First-principles data

a-InGaO (In:Ga = 2:1), In atom (neighbours O at 2.11, 2.13, 2.15, 2.24, 2.25 and 2.39 Å; nearest metal In at 3.35 Å; 3.11 Å from the defect) at interstitial H (charge +1; as a hydroxyl; nearest metals Ga at 2.4 Å, In at 2.6 Å, Ga at 2.9 Å, In at 2.9 Å and In at 3.1 Å); LAK on r2SCAN geometries (remark: such values missed their lab check, which had only other elements; a learned potential made the glass); quadrupole coupling C_Q of ¹¹⁵In: 194 MHz; field-gradient asymmetry η: 0.47